Calculations on the (110) surface of TaAs (I41md) (7.3 Å film) with DFT (PBEsol) yield a surface formation energy of 2.19 J m-2.